## SrMn<sub>4</sub>O<sub>8</sub> (#14)
r²SCAN results
remark: the magnetic order is undecided
total magnetic moment per atom: 0.23 μB/atom

## PbSnS2 (P21/m)
HSE06 results
computed energy gap: 1.21 eV
experimental value: PbSnS2 (Pnma): optical gap = 1.05 eV